DFT results

bismuth antimonate in I41/a, tetragonal
functional: optB88-vdW
hole effective mass m_h* harmonically averaged over directions: 1.439 m₀